Simulation summary

Q: What does TASK give for O-deficient site (V_O) with added N close to the a-HfO2/a-InGa3Zn2O8 interface (1.4 Å into the amorphous InGa3Zn2O8 from interface 1) (remark: one site in one model; the glass itself may hold the carrier; the passivant doesn't stay bonded at the defect; includes a wider rearrangement of the stack; its depth differs with its charge; the same calculation in HSE06 missed its lab check)?
A: The thermodynamic charge-state transition energy (+4/+1) measured from the valence band top of amorphous InGa3Zn2O8 is 1.76 eV.